formula  system  method  remark  result
interstitial F at the Σ3 (112)[1-10] symmetric tilt grain boundary in L12 Al3Sc  energetically preferred interstitial position, 1.64 nm² of boundary area per solute atom  DFT-r2SCAN  not checked against measurements  segregation energy from an interstitial site in bulk Al3Sc (negative if bound) -1.14 eV
Al3Sc(111)/Ti-terminated TiN(111) coincidence interface with an interstitial F atom  1 solute per 0.87 nm², 1:4 surface unit cell match, twist angle 0°, TiN strain -3.4% and -3.4%  DFT-r2SCAN  not checked against measurements; an idealized interface, with no sites tried inside the TiN  segregation energy from an interstitial site in bulk Al3Sc (negative if bound) (most stable site) -0.73 eV